Formula, Case, Theory, Remark, Quadrupole coupling C_Q of ¹⁷O [MHz]
amorphous phase of InGaZnO4 (270 K/ps quench), "O atom (bonded to 2 In and 2 Ga at 1.89 to 2.45 Å), undefected host, quenched structure no. 4", r²SCAN with semicore states, such values missed their lab check; a learned potential made the glass, 5.22